{"compound": "BaIn2O4", "space_group": "P21/m", "method": "HSE", "electronic permittivity": 3.73, "refractive index": 1.93, "birefringence": 0.045, "reflectance below the gap": 0.101, "electronic polarisability [Å³ per formula unit]": 12.5}
{"compound": "WO(P2O7)", "space_group": "C2/m, No. 12", "method": "r2SCAN and r2SCAN+rVV10", "electronic permittivity": 3.39, "ionic permittivity": 6.17, "refractive index": 1.84, "birefringence": 0.202, "reflectance below the gap": 0.088, "electronic polarisability [Å³ per formula unit]": 14.1}